- rhombohedral EuPdAu4 (R3m, no. 160): DFT-r2SCAN net magnetization 0.68 T, spin polarisation at the Fermi level 59 %